DFT results

- bcc elemental iron, substitutional Ta dopant: DFT-PBEsol local moment of the impurity atom -0.3 Bohr magnetons, difference in total spin moment between the defective and perfect supercells, M(defect) − M(perfect) -3.3 Bohr magnetons
- α-cobalt metal, In–vacancy pair, ground-state configuration along the migration path: DFT-PBEsol local moment of the impurity atom -0.1 Bohr magnetons, difference in total spin moment between the defective and perfect supercells, M(defect) − M(perfect) -4.4 Bohr magnetons